## CeSm2Ru2 in C2/c
r2SCAN meta-GGA results
bulk modulus: 77 GPa

## AgInO(AsO4) in P21/c
r2SCAN+rVV10 results
energy of formation: -1.18 eV per atom

## KTlRhMo2O3(PO4)3 in P21/m
r2SCAN+U results
net moment: 0.00 μB per atom

## Ti6MnGe in P-4m2
r2SCAN meta-GGA results
remark: the magnetic order is undecided
net moment: 0.23 μB per atom

## Hf3WN6 in Pcca
r2SCAN meta-GGA results
calculated least direct gap: 1.25 eV

## Bi2SiTe5 in P2/m
r2SCAN+rVV10 results
energy of formation: -0.15 eV per atom

## Sn2WO7 in Pmma
r2SCAN+rVV10 results
energy of formation: -1.93 eV per atom

## Ti3Fe2Rh3Sn3 in Imm2, double counting: fixed, bands: r2scan, kelvin: 600
r2SCAN+DMFT at 600 K with a fixed double counting results
magnetic ions' share of the states at the poorer edge of the gap by DMFT, taken as 0 if there is no gap or a wide band sets it: 0.00 %

## NiCoSe4 in P2/m
r2SCAN+DMFT at 600 K with a fixed double counting, paramagnetic results
paramagnet's gap by DMFT: 0.0 eV
mass enhancement by DMFT: 1.08
electronic heat capacity coefficient γ by DMFT, per formula unit: 5.1 mJ/(mol K²)
largest instantaneous local moment along one axis by DMFT: 1.30 μB
paramagnet's largest lasting local moment along one axis by DMFT: 0.06 μB

## Cu2AlS3 in Cc
r2SCAN meta-GGA results
density: 3.83 g/cm³
energy above competing phases: 3 meV/atom
cohesive energy: 4.12 eV/atom
states at Fermi level: 0.56 per eV per atom

## ZnHf2O5 in Cc
r2SCAN meta-GGA results
energy of formation: -3.23 eV per atom

## MnPoO3 in Ibca
r2SCAN+U results
net moment: 0.00 μB per atom

## Cs3NaFe12O20 in Fm-3
r2SCAN+U results
net moment: 0.00 μB per atom

## Cs3SI in Cmcm
r2SCAN meta-GGA results
net moment: 0.00 μB per atom

## ZrFe2Cu in R3m
r2SCAN meta-GGA results
net moment: 0.00 μB per atom

## BaCO3 in R-3c
r2SCAN meta-GGA results
shear modulus: 11 GPa
Young's modulus: 31 GPa

## La3Fe4Sn13 in Pm-3n, (111) surface plane
r2SCAN meta-GGA results
surface energy: 0.79 J/m²

## K2SnTe5 in I4/mcm, (211) surface plane
r2SCAN meta-GGA results
surface energy: 0.28 J/m²

## K8SrCaW4ReO20(AsO4) in P1
r2SCAN meta-GGA results
density: 4.01 g/cm³
energy above competing phases: 34 meV/atom
cohesive energy: 5.38 eV/atom

## Ni3TiO5 in C2/m
r2SCAN+U results
net moment: 0.00 μB per atom

## TiTa3N6 in Cm
r2SCAN meta-GGA results
density: 9.19 g/cm³
energy above competing phases: 58 meV/atom
cohesive energy: 7.08 eV/atom
states at Fermi level: 0.10 per eV per atom

## Ti6Se7S2 in R-3
r2SCAN meta-GGA results
net moment: 0.00 μB per atom

## Rb2PtHg in Fm-3m
r2SCAN meta-GGA results
volume: 33.2 Å³ per atom

## Sn4O(PO4)2 in I-42m
r2SCAN+rVV10 results
remark: the crystal is unstable
energy to give off O2: 2.32 eV per molecule